Calculated properties

crystal  system  method  remark  TS energy vs. gas-phase reactant [eV]
NH₃* dissociation to NH₂* and H* on the Mo(110) surface with 2.3 preadsorbed EtCp ligands per nm²  1.75 nm² cell  rev-vdW-DF2  this method missed its lab check on clean surfaces' barriers; any barrier to entering the layer is left out  0.03
reaction Ru(C2H5)Cp(CO)2* → Ru(C2H5)Cp(CO)* + CO* on Ru(10-15) precovered with 8.9 NH per nm²  1.69 nm² cell  RPBE//rev-vdW-DF2  -  1.60